Formula; Space group; System; Theory; Remark; Result
Fe; Im-3m; cleavage on the (100) plane, cut between atomic planes 1.39 Å apart; DFT (PBEsol); -; "rigid separation energy (at a rigid opening of 0.15 Å) 0.162 J/m²; rigid separation energy (at a rigid opening of 0.3 Å) 0.565 J/m²; rigid separation energy (at a rigid opening of 0.45 Å) 1.106 J/m²; rigid separation energy (at a rigid opening of 0.6 Å) 1.713 J/m²; rigid separation energy (at a rigid opening of 0.8 Å) 2.526 J/m²; rigid separation energy (at a rigid opening of 1.05 Å) 3.423 J/m²"
cubic ZnSe; -; Sn_Zn; r2SCAN with HSE06 band edges; -; "highest stable charge 2 e; lowest stable charge 0.00 e"
bare Si(100) p(2×2) surface with tilted dimers; -; "surface Si atom (bonded to 3 Si, and to C of the adsorbate; 0.5 Å below the adsorbate-free surface's top heavy atom) beside intact adsorbed CO, areal coverage of 0.85 per square nanometer"; r2SCAN ΔSCF on r2SCAN+rVV10 geometries; -; "core-level Si 2p3/2 binding energy (from the vacuum level of the adsorbate-free surface, calibrated to one measured line) 105.09 eV; core-level Si 2p3/2 binding-energy shift (relative to the substrate's own line) 0.85 eV; initial-state part of the Si 2p3/2 shift (relative to the substrate's own line) 0.61 eV; final-state (screening) part of the Si 2p3/2 shift (relative to the substrate's own line) 0.24 eV"
Ge (Fd-3m) with Bi on 3.12% of the Ge sites (1.4×10²¹ cm⁻³); -; periodic array of neutral dopants, at the undoped r2SCAN lattice, no spin-orbit coupling, conduction band edge taken at L; TASK on r2SCAN geometries; the same calculation in HSE06 missed its lab check; "rise of the absorption edge (undoped host with as many electrons in rigid bands) 0.694 eV; optical effective mass (undoped host with as many electrons in rigid bands) 0.194 m_e; unscreened plasma energy (undoped host with as many electrons in rigid bands) 3.11 eV"
the reaction CHCCH* → CHC* + CH* on Mo(110); -; -; harmonic transition-state theory on RPBE//rev-vdW-DF2; -; "log10 of the forward rate constant in s⁻¹ (200 °C) 8.1; log10 of the forward rate constant in s⁻¹ (300 °C) 9.0; log10 of the forward rate constant in s⁻¹ (400 °C) 9.6; log10 of the backward rate constant in s⁻¹ (300 °C, per site at unit coverages) 1.2"
H-loss step CH3NH2* → CH3NH* + H* on the ScSi(010) slab (Sc/Si-terminated, bulk cell edges c < a < b); -; -; RPBE//rev-vdW-DF2; the program warned about an electronic state; activation barrier from the adsorbed reactant 1.19 eV
In-Ga-Zn oxide (amorphous, 4:2:3 metal atomic ratio); -; "Zn atom (bonded to 4 O; to 5 O without the defect; 2.79 Å from the defect) at interstitial H (charge -1; as H on metal; nearest metals In at 1.8 Å, Ga at 2.3 Å, Ga at 2.7 Å, Zn at 2.8 Å and Zn at 3.0 Å)"; HSE06 on r2SCAN geometries; "such values missed their lab check; a learned potential made the glass; usually not the lowest form at this charge"; quadrupole coupling C_Q of ⁶⁷Zn 36.6 MHz
a-HfO2 functionalized with OH at 6.7 groups/nm²; -; "Cl atom (in Cl4MoO; bonded to Mo; one of 3 alike) of reacted MoOCl4 (split into Cl3MoO (on O) and Cl (on Hf)), areal coverage of 0.84 per square nanometer"; r2SCAN on r2SCAN+rVV10 geometries; "one small patch, and a learned potential made the glass; other products may be lower"; "Bader charge of Cl (ground state) -0.45 e; range of the initial-state Cl 2p3/2 shifts over the like atoms (highest less lowest) 0.29 eV"
short-circuited Re(0001)/Pca2_1-HfO2(001)/Re(0001) heterostructure; -; 8-cation-layer monodomain film, sharp interfaces, hcp Re electrodes strained to the film lattice, P referenced to cubic fluorite; PBEsol with a finer k-mesh on r2SCAN+rVV10 geometries; "the same calculation in r2SCAN+rVV10 missed its lab check; the electrode is strained by up to 5.3%; includes any change in the interface's bonding"; change in the electron barrier on polarization switching (pointing away from the electrode minus toward it) -0.97 eV
gas-phase reaction SiH2(OMe2) → SiH2 + Me2O; -; -; ωB97M-V//PBE0-D3(BJ); not checked against measurements; "bond dissociation enthalpy at 298 K 85.0 kJ/mol; Gibbs energy of reaction at 298 K and 1 bar 44 kJ/mol; Gibbs energy of reaction at 500 K and 1 bar 16 kJ/mol; Gibbs energy of reaction at 700 K and 1 bar -11 kJ/mol"
AlN; P63mc; wurtzite structure, in biaxial tension in (0001), equal strains in the plane, free along its normal; DFT (r2SCAN); on a k-mesh that may miss the band edges; "theoretical band gap (at 0% biaxial strain) 4.93 eV; theoretical band gap (at 0.8% biaxial strain) 4.76 eV; theoretical band gap (at 2% biaxial strain) 4.50 eV; theoretical band gap (at 4% biaxial strain) 4.09 eV; theoretical band gap (at 5% biaxial strain) 3.90 eV; theoretical band gap (at 6% biaxial strain) 3.71 eV"
fivefold-coordinated site on the α-AlF3 (01-12) surface; -; vacancy left by removing a top Al atom (originally bonded to 5 F) and 3 F, periodic surface cell, 1.92 nm² in area; RPBE//r2SCAN+rVV10; not checked against measurements; change in energy once the other metal atoms can change sites -0.23 eV
antipolar Pbca polymorph of ZrO2 co-substituted with yttrium (6.25% of metal sites) and gadolinium (6.25% of metal sites) and compensated by oxygen vacancies (3.12% of oxygen sites); -; fully relaxed, single Zr28Y2Gd2O62 SQS; HSE06 on r2SCAN+rVV10 geometries; "not checked against measurements; a more distorted form of the stress-free polar phase is lower; 4f levels left out"; "highest filled level relative to the polar Pca21 phase's (aligned at the anions) -0.04 eV; lowest empty level relative to the polar Pca21 phase's (aligned at the anions) 0.22 eV"
zincblende BP; F-43m; La_B, charge state 0, optimized geometry with off-center La, 1E20 defects/cc; PBEsol (partly with r2SCAN force constants) + T-matrix and Boltzmann transport; "the same calculation in r2SCAN missed its lab check; from a small supercell, whose images affect the defect strongly; the force constants are rough"; "mean phonon-defect scattering rate (1.5 THz) 640 ns⁻¹; mean phonon-defect scattering rate (2 THz) 88 ns⁻¹; mean phonon-defect scattering rate (3 THz) 270 ns⁻¹; mean phonon-defect scattering rate (4 THz) 48 ns⁻¹; mean phonon-defect scattering rate (6 THz) 130 ns⁻¹; mean phonon-defect scattering rate (8 THz) 150 ns⁻¹"
a 2-atom Pt cluster on TiN(111), with a full layer of NH in the places of the next N; -; lowest flat-lying form; r2SCAN+rVV10; an idealized termination; "shortest Pt-Pt distance within the cluster 2.41 Å; shortest distance to a surface H atom 1.73 Å; net Bader charge on the cluster -0.65 e; net Hirshfeld spin moment on the cluster 0.0 μB; adhesion energy against the free cluster frozen in this shape (positive if bound) 1.82 eV"
gas-phase DEA reaction e⁻ + VF → V⁻ + F; -; -; ωB97M-V//ωB97X-D3(BJ); not checked against measurements; thermochemical threshold energy at 0 K 5.10 eV